compound; symmetry; functional; remark; bulk modulus B [GPa]
rhombohedral LiLaTe2; #166; MACE-MPA-0+D3(BJ) (machine-learned potential); -; 36
tetragonal MnNi2Mg3; #123; GGA-PBEsol; not the ground state; 76
trigonal ScNbInC; #164; MACE-MPA-0 (machine-learned potential); -; 112
tetragonal ZnY2Pd3; #123; GGA-PBEsol; -; 111
tetragonal Pt5Au; #123; HSE03; -; 241
cubic WMnFeGa; #216; GGA-PBEsol; -; 272
cubic Rb2PdH6; #225; GGA-PBEsol; -; 15
rhombohedral ordered Cs0.5Rb0.5BrF2; #166; LDA; doubtful: it relaxed to a cell whose proportions differ from the given one's by over 8%; 38